amorphous SiO₂ film surface with an areal OH density of 4.1/nm², reaction O-H* + Ru(tmm)(CO)3 → O-Ru(CO)3(tmm·H)* (Ru(tmm)(CO)3 = tricarbonyl(trimethylenemethane)ruthenium) at a full inhibitor layer of tris(dimethylamino)(methyl)silane (bound by SiMe(NMe2)3 + H* → SiC5H15N2* + C2H7N; 1.4 per nm²), 1.45 nm² surface unit cell, gas-phase pressure of 10 Pa / transition-state theory on rev-vdW-DF2//r2SCAN+rVV10 (remark: not checked against measurements; from a constrained structure, not a true saddle; one patch of a glass that a learned potential made; the product can fall back, so it assumes a further step that takes 1 s; the slab has a lower form; with estimated vibrations) / common logarithm of the net per-site reaction rate in s⁻¹ at 150 °C, competition from other reactions ignored: -15.6 / common logarithm of the net per-site reaction rate in s⁻¹ at 250 °C, competition from other reactions ignored: -15.4 / common logarithm of the net per-site reaction rate in s⁻¹ at 350 °C, competition from other reactions ignored: -15.2
amorphous Si3N4 with 4.3 NH2 and 4.3 NH per nm², reaction N-H* + Mo(NtBu)2(NMe2)2 → N-Mo(NtBu)(NHtBu)(NMe2)2* (Mo(NtBu)2(NMe2)2 = bis(tert-butylimido)bis(dimethylamido)molybdenum), 2.33 nm² cell, gas at 10 Pa / transition-state theory on rev-vdW-DF2//r2SCAN+rVV10 (remark: this method missed its lab check on sticking probabilities; a lower path may exist; its edge-sharing tetrahedra may be unusually reactive; one patch of a glass that a learned potential made; the product can fall back, so it assumes a further step that takes 1 s; the slab has a lower form; with estimated vibrations) / common logarithm of the net per-site reaction rate in s⁻¹ at 150 °C, competition from other reactions ignored: -12.9 / common logarithm of the net per-site reaction rate in s⁻¹ at 250 °C, competition from other reactions ignored: -13.9 / common logarithm of the net per-site reaction rate in s⁻¹ at 350 °C, competition from other reactions ignored: -14.6 / common logarithm of the net per-site reaction rate in s⁻¹ at 450 °C, competition from other reactions ignored: -15.1
clean Ru(0001) surface, reaction [C7H5O]* + Ru(tmm)(CO)3 → [C7H5O]Ru(tmm)(CO)2* + CO (Ru(tmm)(CO)3 = tricarbonyl(trimethylenemethane)ruthenium) at a full inhibitor layer of benzaldehyde (bound by benzaldehyde → C7H5O* + ½ H2; 2.5 per nm²), 1.57 nm² surface unit cell, gas-phase pressure of 10 Pa / transition-state theory on optB88-vdW//r2SCAN+rVV10 (remark: not checked against measurements; an unconfirmed saddle; with estimated vibrations) / common logarithm of the net per-site reaction rate in s⁻¹ at 150 °C, competition from other reactions ignored: -11.2 / common logarithm of the net per-site reaction rate in s⁻¹ at 250 °C, competition from other reactions ignored: -9.3 / common logarithm of the net per-site reaction rate in s⁻¹ at 350 °C, competition from other reactions ignored: -8.0
clean Mo(110) surface, reaction HfCl4 → HfCl3* + Cl* at a full inhibitor layer of pyridine (bound by pyridine → C5H4N* + ½ H2; 4.6 per nm²), 1.54 nm² surface unit cell, gas-phase pressure of 10 Pa / transition-state theory on rev-vdW-DF2//r2SCAN+rVV10 (remark: not checked against measurements; other bonds change too; the product can fall back, so it assumes a further step that takes 1 s; with estimated vibrations) / common logarithm of the net per-site reaction rate in s⁻¹ at 150 °C, competition from other reactions ignored: -12.6 / common logarithm of the net per-site reaction rate in s⁻¹ at 250 °C, competition from other reactions ignored: -11.1 / common logarithm of the net per-site reaction rate in s⁻¹ at 350 °C, competition from other reactions ignored: -11.4
amorphous Al₂O₃ film surface with an areal OH density of 7.2/nm², reaction C6H13S* + H2 → HexSH + H* at a full inhibitor layer of hexanethiol (bound by HexSH + OH* → C6H13S* + H2O; 4.5 per nm²), 1.11 nm² surface unit cell, gas-phase pressure of 10 Pa / transition-state theory on optB88-vdW//r2SCAN+rVV10 (remark: r2SCAN+rVV10 missed its lab check on layers' densities and losses; an upper limit; one patch of a glass that a learned potential made; the slab has a lower form) / common logarithm of the net per-site reaction rate in s⁻¹ at 150 °C, competition from other reactions ignored: -18.4 / common logarithm of the net per-site reaction rate in s⁻¹ at 250 °C, competition from other reactions ignored: -14.3 / common logarithm of the net per-site reaction rate in s⁻¹ at 350 °C, competition from other reactions ignored: -11.6 / common logarithm of the net per-site reaction rate in s⁻¹ at 450 °C, competition from other reactions ignored: -9.6
clean W(110) surface, reaction [C2H3O2]* + Ru(EtCp)2 → EtCp* + [C2H3O2]Ru(EtCp)* (Ru(EtCp)2 = bis(ethylcyclopentadienyl)ruthenium) at a full inhibitor layer of acetic acid (bound by AcOH → C2H3O2* + ½ H2; 7.4 per nm²), less one molecule per cell,, 1.48 nm² surface unit cell, gas-phase pressure of 10 Pa / transition-state theory on r2SCAN+rVV10 (remark: not checked against measurements; from a constrained structure, not a true saddle; the final products' energy is unknown; with estimated vibrations) / common logarithm of the net per-site reaction rate in s⁻¹ at 150 °C, competition from other reactions ignored: -74.4 / common logarithm of the net per-site reaction rate in s⁻¹ at 250 °C, competition from other reactions ignored: -60.5 / common logarithm of the net per-site reaction rate in s⁻¹ at 350 °C, competition from other reactions ignored: -51.1
bare TiN(100), reaction [C5H4N]* + Ru(PhEt)(Et-chd) → [C5H4N]Ru(PhEt)* + Et-chd (Ru(PhEt)(Et-chd) = (1-ethyl-1,4-cyclohexadiene)(ethylbenzene)ruthenium) at a full inhibitor layer of pyridine (bound by pyridine → C5H4N* + ½ H2; 4.5 per nm²), 1.78 nm² cell, gas at 10 Pa / transition-state theory on r2SCAN+rVV10 (remark: not checked against measurements; from a constrained structure, not a true saddle; its electronic state is in doubt; the final products' energy is unknown; with estimated vibrations) / common logarithm of the net per-site reaction rate in s⁻¹ at 150 °C, competition from other reactions ignored: -67.7 / common logarithm of the net per-site reaction rate in s⁻¹ at 250 °C, competition from other reactions ignored: -55.0 / common logarithm of the net per-site reaction rate in s⁻¹ at 350 °C, competition from other reactions ignored: -46.4
amorphous HfO₂ film surface with an areal OH density of 6.7/nm², reaction O-H* + HfCp2Me2 → O-Hf(C5H5)Me2* + CpH (HfCp2Me2 = bis(cyclopentadienyl)dimethylhafnium) at a full inhibitor layer of bis(dimethylamino)dimethylsilane (bound by SiMe2(NMe2)2 + H* → SiC4H12N* + C2H7N; 1.7 per nm²), less one molecule per cell,, 1.19 nm² surface unit cell, gas-phase pressure of 10 Pa / transition-state theory on rev-vdW-DF2//r2SCAN+rVV10 (remark: not checked against measurements; from a constrained structure, not a true saddle; includes a rearrangement of the surface; one patch of a glass that a learned potential made; with estimated vibrations) / common logarithm of the net per-site reaction rate in s⁻¹ at 150 °C, competition from other reactions ignored: -13.8 / common logarithm of the net per-site reaction rate in s⁻¹ at 250 °C, competition from other reactions ignored: -11.7 / common logarithm of the net per-site reaction rate in s⁻¹ at 350 °C, competition from other reactions ignored: -10.2
clean Cu(111) surface, reaction [CH3O3S]* + HfCp(NMe2)3 → NMe2* + [CH3O3S]Hf(C5H5)(NMe2)2* (HfCp(NMe2)3 = (cyclopentadienyl)tris(dimethylamido)hafnium) at a full inhibitor layer of methanesulfonic acid (bound by MeSO3H → CH3SO3* + ½ H2; 5.4 per nm²), less one molecule per cell,, 1.48 nm² surface unit cell, gas-phase pressure of 10 Pa / transition-state theory on optB88-vdW//r2SCAN+rVV10 (remark: not checked against measurements; an unconfirmed saddle; the product can fall back, so it assumes a further step that takes 1 s; the reference layer relaxed to a lower form; with estimated vibrations) / common logarithm of the net per-site reaction rate in s⁻¹ at 150 °C, competition from other reactions ignored: -9.0 / common logarithm of the net per-site reaction rate in s⁻¹ at 250 °C, competition from other reactions ignored: -8.3 / common logarithm of the net per-site reaction rate in s⁻¹ at 350 °C, competition from other reactions ignored: -9.3